DFT results

formula	case	theory	remark	removal energy (at the easiest site found, with any ligands taken from the surface) [eV]
Si(100) 2×1 with both atoms of every dimer bearing one H, and Cl in place of 3.4 H per nm²	removal of one surface atom as SiCl2(g), 1.18 nm² cell	HSE06//r2SCAN+rVV10	not checked against measurements; an upper bound	5.36
initially bare Si0.5Ge0.5(100), with buckled dimers (p(2×2)), after adsorbing 9.8 Br per nm²	removal of one surface atom as GeBr(g), 1.23 nm² cell	r2SCAN+rVV10	not checked against measurements; a rebuilt layer, which a real surface needn't reach; an upper bound; one random arrangement of the alloy	3.89
initially unpassivated copper (110) surface with fluorine adsorbed to an areal density of 5.6 atoms/nm²	removal of one surface atom as Cu(g), 0.72 nm² cell	rev-vdW-DF2//r2SCAN+rVV10	not checked against measurements; an upper bound	4.01
m-HfO$_{2}$(-111) with 2.3 terminal and 2.3 bridging OH nm⁻², after F substitution of 3.1 OH nm⁻²	removal of one surface atom as HfF4(g), 1.31 nm² cell	RPBE//r2SCAN+rVV10	not checked against measurements; an upper bound	3.49
initially unpassivated aluminum (110) surface with fluorine adsorbed to an areal density of 6.7 atoms/nm²	removal of one surface atom as AlF(g), 0.90 nm² cell	RPBE//r2SCAN+rVV10	not checked against measurements; a rebuilt layer, which a real surface needn't reach; an upper bound	1.72